At the HSE06 level, tetragonal Al$_3$ZnAg$_4$Ca$_2$ in P$\bar{4}$m2 shows a density of states N(E) averaged over approximately E$_F$ ± 0.4 eV of 0.398 states/eV per atom.
At the r2SCAN+rVV10 level, the (110) surface of InSnI3 in C2/m (8.6 Å film) (remark: doubtful: it includes the strain energy of another functional's geometry) shows a surface energy γ of 0.18 J/m^2.
At the PBEsol level, the (11$\bar{2}$0) surface of trigonal IrMgSrO$_6$ in P312 (10.4 Å slab) shows a surface energy γ of 0.56 J/m^2.
At the HSE06 level, a cadmium atom occupying an aluminum lattice site (site 3 of 3) in tetragonal Al$_3$Ni$_4$Hf in P4/mmm (1-in-12 replacement) shows a substitution energy of 1.43 eV.
According to PBEsol, the (110) surface of tetragonal Pd$_2$La$_2$O$_5$ in P4$_2$/m (9.4 Å slab) has an ionization potential of 3.35 eV.
At the r2SCAN+SOC level, the (110) surface of tetragonal ZnLa$_8$ in I4/mmm (22.6 Å slab) shows an E$_{vac}$ − E$_F$ of 2.88 eV.
At the MVS level, a tungsten atom occupying a niobium lattice site (site 3 of 3) in monoclinic Nb$_4$Ti$_2$N$_3$ in Cm (1-in-12 replacement) shows a density of states N(E) averaged over approximately E$_F$ ± 0.4 eV of 0.364 states/eV per atom.
At the r2SCAN level, an arsenic atom occupying a silicon lattice site in monoclinic Ge$_{11}$Si in C2 (1-in-4 replacement) (remark: doubtful) shows a substitution energy of 0.42 eV.
According to PET-MAD-S 1.6 (machine-learned potential), a vanadium atom occupying a tantalum lattice site in trigonal tantalum disilicide (TaSi$_2$) in P3$_1$12 (1-in-9 replacement) has a substitution energy of 0.16 eV.
According to PBEsol, a neutral Ba vacancy in Ba2PdSe in R-3m (28-atom cell, from the pure elements) has an energy of formation of 4.99 eV.
At the LDA level, the (110) surface of orthorhombic Co$_3$FeGe in Cmcm (7.6 Å slab) shows a net magnetic moment μ of 1.28 μB per atom.
According to HSE06, tetragonal SnInZn$_8$Cu$_{10}$ in I4/mmm has an atomic volume of 13.9 Å^3/atom.
According to PBEsol, SrIr2Ge2 in I4/mmm has an enthalpy of formation of -0.65 eV/atom.
According to r2SCAN+D3(BJ), rhombohedral Li$_2$HCl in R$\bar{3}$m has an electron effective mass of 0.48 mₑ.
According to PBEsol, the (100) surface of tetragonal GaCo$_4$Mn$_3$ in I4/mmm (6.0 Å slab) has a density of states N(E) averaged over approximately E$_F$ ± 0.2 eV of 1.203 states/eV per atom, a spin polarization ratio near the Fermi energy of 23.03 % and a maximum site-projected spin moment of 3.279 μ_B.
At the HSE06 level, a cobalt atom occupying a tantalum lattice site in orthorhombic lanthanum tantalate (LaTaO$_4$) in Cmc2$_1$ (1-in-4 replacement) shows a computed widest gap in the density of states around E$_F$ of 2.092 eV, a computed E$_{LUMO}$ − E$_{HOMO}$ of 2.092 eV, a net spin magnetic moment per cell of 2 μ_B and a maximum site-projected spin moment of 1.656 μ_B.
At the PBEsol level, trigonal ordered Cs$_{1.5}$Rb$_{0.5}$KSb in P3m1 (remark: doubtful: the gap is so narrow that the bands may be inverted) shows an electron effective mass of 0.15 mₑ.
At the r2SCAN level, Sr substituting for Ba in BaGaBO3F2 in P63/m (1 in 6) shows a unit-cell parameter a of 4.879 angstrom, a cell length c of 9.499 angstrom, a ⟨d⟩ from the doped site to its 12 NNs of 2.830 angstrom and an atomic volume change ΔΩ/Ω$_0$ of -1.415 %.
According to HSE06, a chromium atom occupying an iron lattice site in hexagonal Pd$_3$Fe in P6$_3$/mmc (1-in-6 replacement) has a density of states N(E) averaged over approximately E$_F$ ± 0.4 eV of 0.498 states/eV per atom, a spin polarization ratio near the Fermi energy of -32.34 %, a net spin magnetic moment per cell of 26 μ_B and a maximum site-projected spin moment of 3.846 μ_B.
According to PBEsol, the (100) surface of tetragonal CuTbSb$_2$ in P4/nmm (4.3 Å slab) has a net magnetic moment μ of 1.42 μB per atom.
According to PBEsol, A15 IrTi$_3$ has a density of states N(E) averaged over approximately E$_F$ ± 0.4 eV of 1.295 states/eV per atom.
According to PBEsol, monoclinic ordered Sn$_{0.5}$Ge$_{0.5}$C$_4$ in Cm has an enthalpy of formation of 0.91 eV/atom.
According to PET-OMat-S+D3(BJ) (machine-learned potential), a neutral S vacancy (site 3 of 3) in Mo2S3Te in P2/m (24-atom cell, from the pure elements) has an energy of formation of 3.41 eV.
According to r2SCAN, Ca substituting for Zn in InGaZnO4 in R3m (1 in 4) has a unit-cell parameter a of 3.335 angstrom, a cell length c of 26.08 angstrom, a ⟨d⟩ from the doped site to its 4 NNs of 2.184 angstrom and an atomic volume change ΔΩ/Ω$_0$ of 2.736 %.
At the vdW-DF3-opt2 level, the (001) surface of monoclinic Al$_2$CuTi$_3$ in P2/m (6.8 Å slab) (remark: doubtful: it includes the strain energy of another functional's geometry) shows a surface energy γ of 1.96 J/m^2.
According to PBEsol, trigonal Cu$_3$Ni$_4$Co in P3m1 has a net magnetic moment μ of 0.46 μB per atom.
At the MS1 level, the (100) surface of tetragonal Pd$_2$Sc$_3$ in P4/mbm (7.3 Å slab) shows a computed energy gap of 0.00 eV.
According to PBEsol, the (110) surface of cubic Mn$_2$TaGe in Fm$\bar{3}$m (4.2 Å slab) has an E$_{vac}$ − E$_F$ of 4.36 eV.
At the PET-OMat-S (machine-learned potential) level, the (100) surface of Fe2PtNi in I4/mmm (7.3 Å film) shows a surface energy γ of 2.34 J/m^2.
At the r2SCAN level, Sb substituting for Ni (site 1 of 2) in Ni3V2O8 in Cmce (1 in 6) (remark: doubtful) shows a substitution energy of 2.54 eV.
At the PBEsol level, a neutral Mg vacancy (14-fold site) in Ba3SrMg4 in P4/mmm (32-atom cell) shows a density of states N(E) averaged over approximately E$_F$ ± 0.4 eV of 0.993 states/eV per atom.
According to PBEsol, tetragonal Co$_3$Ru$_3$NbTa in P$\bar{4}$m2 has a density of states N(E) averaged over approximately E$_F$ ± 0.4 eV of 1.114 states/eV per atom.